formula; symmetry; functional; remark; result
Mg14 Mn1 Sn1; Amm2, No. 38; DFT-r2SCAN; -; "normalized volume derivative of the magnetic moment, (V/M)(dM/dV) 0.28; K 42.1 GPa"
Hf1 Mn2; R3̄m, No. 166; DFT-r2SCAN; -; "ρλ along the worst axis 17.1 ×10⁻¹⁶ Ω m²; current spin polarisation P 50 %"
Ag1 Co1 O4 P1; I4̄, No. 82; r²SCAN+U; -; "dE_g/dP 6.1 meV/GPa; calculated change in band gap per unit volumetric strain -0.47 eV; calculated change in the smallest direct energy gap per unit volumetric strain 0.83 eV; normalized volume derivative of the magnetic moment, (V/M)(dM/dV) 0.03; K 77.4 GPa"
Cu1 Ni2 Zr1; Pmmn, No. 59; DFT-r2SCAN; -; "EFG V_zz (Zr) 2.47 ×10²¹ V/m²; (V_xx − V_yy)/V_zz at the Zr site 0.11; magnitude of e²qQ/h at the Zr site 10.5 MHz; Zr NQR frequency ν_NQR (highest line) 3.14 MHz; EFG V_zz (Ni) -0.89 ×10²¹ V/m²; (V_xx − V_yy)/V_zz at the Ni site 0.29"
Bi1 Ge1 O6 Ti1; P3̄1c, No. 163; DFT-r2SCAN; -; V/N 11.6 Å3/atom
Al1 Au1 Pd5; P4/mmm, No. 123; DFT-r2SCAN; -; N(E_F) 0.45 per eV per atom
MnCo5; Cmmm; DFT-r2SCAN; metallic, and in good metals electrons carry most of the heat; "Pugh ratio (K/G) 1.73; longitudinal acoustic velocity 6.24 km s⁻¹; S-wave velocity V_S 3.57 km s⁻¹; average acoustic velocity 3.97 km s⁻¹; Debye temp. 525 K; κ_L,min 1.5 W/m-K"
Se4 Sr1 Y2; Cmcm, No. 63; r²SCAN+rVV10; -; "elastic constant C11 116 GPa; elastic constant C12 38.1 GPa; elastic constant C13 32.6 GPa; elastic constant C22 90.0 GPa; elastic constant C23 46.3 GPa; elastic constant C33 91.1 GPa"